At the optB88-vdW//rev-vdW-DF2 level, the reaction Ru(acac)3* → Ru(CH3C(O)CHC(CH2)O)(acac)2* + H* on Ru(0001) precovered with 13.2 Al per nm² (1.59 nm² cell, acac: acetylacetonate) (remark: the same calculation in rev-vdW-DF2 missed its lab check on clean surfaces' barriers; the surface itself rearranges; the search may have missed a lower arrangement of the layer) shows an energy of the transition state relative to the gas-phase reactant of -2.14 eV and an energy of the transition state less that on the clean surface, both relative to the gas of 0.75 eV.

According to rev-vdW-DF2, Nb(N(CH3)2) adsorbed on Si-terminated NbSi2(10-12) has a net Bader charge on the adsorbate of 0.75 e, a work function change on adsorption (one adsorbate per 1.53 nm²) of -0.71 eV and a highest harmonic wavenumber of the adsorbate of 3013 cm-1.

According to HSE06 hybrid DFT, Cr on Al's site in zinc-blende AlP (space group F-43m) (remark: this method missed its lab check) has a highest stable charge of 1 e and a lowest stable charge of -1 e.

At the r2SCAN meta-GGA level, a H dopant on a C site (H_C) in beta-SiC shows a unpaired electrons (charge +3) of 0.0, a unpaired electrons (charge +1) of 0.0, a unpaired electrons (charge 0) of 1 and a local moment on the H atom (charge 0, in its PAW sphere) of -0.01 μB.

According to r²SCAN+rVV10, fluorinated bixbyite In2O3(111), with 3.4 bridging F per nm², after adsorbing 0.6 HF per nm² (1.78 nm² cell) has a highest occupied level of the slab (relative to vacuum) of -7.09 eV and a lowest unoccupied level of the slab (relative to vacuum) of -5.34 eV.

At the rev-vdW-DF2 level, Ir(C2H4)(acac) adsorbed on Ir(211) (acac: acetylacetonate) shows a shortest bond from adsorbate Ir to surface Ir of 2.58 Å, a shortest bond from adsorbate C to surface Ir of 2.13 Å, a shortest bond from adsorbate O to surface Ir of 1.99 Å, a Ir-C bond length within the adsorbate of 2.10 Å, a longest C-C bond length within the adsorbate of 1.51 Å and a longest C-O bond length within the adsorbate of 1.35 Å.

At the r2SCAN meta-GGA level, polar orthorhombic (Pca21) ZrO2 with Si on 6.25% of the cation sites ((001) film at -2% biaxial strain, one quasi-random Zr30Si2O64 cell, uniform polarization reversal with oxygen crossing the cation planes, through Pbcm) (remark: not checked against measurements) shows a switching barrier of 148.7 meV per formula unit, an energy of the reversed state relative to the start, with the dopants left in place of -1.4 meV per formula unit and a spontaneous polarization (half the charge switched along c) of 78.8 μC/cm².

At the RPBE ΔSCF on r²SCAN+rVV10 geometries level, a C atom (bonded to 3 H and C) of intact adsorbed EtSH on bare Rh(111) slab (1.01 nm⁻² coverage) (remark: not checked against measurements; at best metastable, as a reacted form is lower; the hole is probably overscreened in this small cell) shows a core-level C 1s binding-energy shift (relative to C bonded to 3 H and C in gaseous EtSH, after adding the adsorbate-free surface's work function) of -0.78 eV.

At the GGA-PBEsol level, Si at an Al site of the [001] Σ5 (310) symmetric tilt grain boundary in θ-CuAl2 (0.91 nm² per solute atom) (remark: not checked against measurements) shows a Rice-Wang change in the work of separation per solute atom (negative if embrittling) (solute left where the cleavage finds it) of 0.05 eV.

At the LAK on r²SCAN geometries level, an O atom (bonded to 2 Ga and 2 Zn; 2.69 Å from the defect) at an O vacancy (charge 0; the missing O was bonded to 1 In and 2 Ga; nearest metals In at 1.5 Å, Ga at 1.7 Å, Ga at 2.8 Å, Zn at 3.2 Å and Zn at 3.3 Å) in a-InGaZnO (In:Ga:Zn = 2:1:1) (remark: such values missed their lab check; a learned potential made the glass) shows a quadrupole coupling C_Q of ¹⁷O of -4.02 MHz.

According to scalar-relativistic r²SCAN, the Cl–Xe pair (neutral atoms, isolated) (lowest-energy state found, μ > 0 for Xe(δ+) polarity) has a dipole moment (1.2 Å apart) of -0.67 D, a dipole moment (1.3 Å apart) of 0.27 D, a dipole moment (1.4 Å apart) of 0.45 D, a dipole moment (1.5 Å apart) of 0.56 D, a dipole moment (1.6 Å apart) of 0.09 D and a dipole moment (1.8 Å apart) of -0.35 D.

At the harmonic transition-state theory on optB88-vdW//rev-vdW-DF2 level, SiBr3(a) → SiBr2(a) + Br(a) on the Si-terminated (111) face of TiSi2, Strukturbericht C54 (remark: the same calculation in rev-vdW-DF2 missed its lab check on barriers) shows a log10 of the forward rate constant in s⁻¹ (200 °C) of 11.2, a log10 of the forward rate constant in s⁻¹ (300 °C) of 11.4, a log10 of the forward rate constant in s⁻¹ (400 °C) of 11.6 and a log10 of the backward rate constant in s⁻¹ (300 °C, per site at unit coverages) of 10.9.

According to HSE06 hybrid DFT, a molybdenum-electrode MIM stack, Mo(110)/a-Al2O3/Mo(110) (IF1) (remark: one small model of the interface; this method failed its lab check) has an electron barrier from the Fermi level to the oxide's CBM of 1.88 eV.

According to HSE06-D3(BJ)//r²SCAN+rVV10, the reaction SiCl4(g) → SiCl3* + Cl* (dissociative adsorption) at two bonded surface atoms (bare Si and bare Si) on otherwise H-covered Si(110) (1.25 nm² cell) (remark: not checked against measurements) has an adsorption energy before reaction (negative if bound) of -0.52 eV and a reaction energy (from the separated reactants to the product) of -2.47 eV.

At the HSE06 hybrid DFT level, a vanadium dopant on a Si site in quartz (SiO2) (space group P3221, no. 154) (charge 0, spin 1/2, about C2 symmetry, nucleus: Si with 4 O at 1.61 to 1.62 Å, 3.14 Å from the atom with the most spin, mean of 2 alike) shows a net spin on the atom (in its Voronoi cell) of 0.003 electrons, a net s spin on the atom (in its PAW sphere) of 0.002 electrons and a net p spin on the atom (in its PAW sphere) of 0.002 electrons.

According to ωB97M-V/SMD//B3LYP-D4, the aqueous cleavage of the Si-Si bond of Si(SiH3)(OH)2-SiH3 (a cluster model of silicon) by HF (3 further explicit waters, etchant at 1 mol/L, associative path) (remark: this method missed its lab check) has a gas-phase electronic part of the Gibbs energy barrier at 25 °C of 23.0 kJ/mol, a continuum solvation part of the Gibbs energy barrier at 25 °C of -13.9 kJ/mol, a zero-point part of the Gibbs energy barrier at 25 °C of 9.3 kJ/mol, a thermal enthalpy part of the Gibbs energy barrier at 25 °C of -2.0 kJ/mol and an entropic (-TΔS) part of the Gibbs energy barrier at 25 °C of 54.4 kJ/mol.

At the HSE06 on r²SCAN geometries level, Si3Ge:In (P-4m2, [In] = 7.5×10²⁰ cm⁻³, 2.08% of Si sites) (ordered alloy, periodic array of neutral dopants, site beside 2 Si and 2 Ge, at the undoped r2SCAN lattice, site symmetry mm2, no spin-orbit coupling) (remark: not checked against measurements; another form is close in energy, and other methods may prefer it) shows a number of free holes per dopant of 1.

At the harmonic transition-state theory on r²SCAN+rVV10//rev-vdW-DF2 level, AlH(CH3)F(a) → AlHF(a) + CH3(a), IrAl(110), Al/Ir termination (remark: the same calculation in rev-vdW-DF2 missed its lab check on barriers) shows a log10 of the reaction probability per collision from the gas (300 °C) of 0.0.

According to r2SCAN meta-GGA, an O atom (bonded to 2 In and 2 Zn; 3.79 Å from the defect) at interstitial H (charge +1; as a hydroxyl; nearest metals In at 2.5 Å, Zn at 2.5 Å, Zn at 2.5 Å, Ga at 2.9 Å and In at 3.2 Å) in a-InGaZnO (In:Ga:Zn = 1:1:2) (remark: such values missed their lab check; a learned potential made the glass) has a quadrupole coupling C_Q of ¹⁷O of 2.38 MHz and a field-gradient asymmetry η of 0.45.

According to a collision-limit estimate on r²SCAN-D4//PBE0-D3(BJ), the gas-phase reaction VOCl3 → VOCl2 + Cl (remark: not checked against measurements) has a log10 of an upper bound on the high-pressure rate constant in s⁻¹ (200 °C) of -21.9, a log10 of an upper bound on the high-pressure rate constant in s⁻¹ (300 °C) of -15.0 and a log10 of an upper bound on the high-pressure rate constant in s⁻¹ (400 °C) of -10.2.

At the r2SCAN meta-GGA level, a Ga atom (with a share of the trapped electrons; neighbours O at 1.86, 1.88 and 2.03 Å; nearest metal Zn at 2.42 Å; 1.43 Å from the defect) at an O vacancy (charge 0; the missing O was bonded to 1 Ga and 2 Zn; nearest metals Ga at 1.4 Å, Zn at 1.8 Å, Ga at 2.9 Å, Zn at 3.1 Å and Ga at 3.8 Å) in a-InGaZnO4 at a low density of 5.53 g/cm³ (remark: a learned potential made the glass) shows a gain of s electrons in the atom's sphere (relative to the same atom without the defect) of 0.11.

At the B2GP-PLYP-D3(BJ)//ωB97X-D3(BJ) level, the gas-phase dissociative ionization e⁻ + AsO(OH) → As(OH)⁺ + O + 2 e⁻ (remark: not checked against measurements) shows a thermochemical threshold energy at 0 K of 13.97 eV.

According to r²SCAN-D4//ωB97X-D3(BJ), the reaction SnH2(OH2)(g) + e⁻ → SnH(OH2)⁺(g) + H(g) + 2e⁻ (remark: not checked against measurements) has a thermochemical threshold energy at 0 K of 9.04 eV.

According to r2SCAN meta-GGA, Zn and Ge co-doped wurtzite GaN (4.17% and 4.17% of cation sites, respectively) (stress-free, Ga44Zn2Ge2N48 SQS supercell, one configuration) (remark: not checked against measurements) has a static permittivity perpendicular to c (at fixed strain) of 9.72 and a static permittivity along c (at fixed strain) of 10.75.